First-principles data

HSE06 ΔSCF on r2SCAN geometries gives a Ga atom (with a share of the trapped electrons; neighbours O at 1.83, 1.87 and 1.92 Å; nearest metal Zn at 2.48 Å; 1.68 Å from the defect) at an O vacancy (charge 0; the missing O was bonded to 1 Ga and 2 Zn; nearest metals Zn at 1.4 Å, Ga at 1.7 Å, Zn at 1.9 Å, Ga at 3.1 Å and Ga at 3.4 Å) in amorphous GaZnO_x (Ga/Zn = 1/1) (remark: not checked against measurements; a learned potential made the glass) a Ga 2p core-level binding energy shift relative to the Ga average in the defect-free film of -0.44 eV.